Ge3Si3N8 (R3), -1.5% uniaxial strain along [0001]; r2SCAN; cell volume per atom: 10.3 Å3/atom
Ta₄RhNi (I422); optB86b-vdW; average DOS within approximately ±0.2 eV of the Fermi level: 0.859 states/eV per atom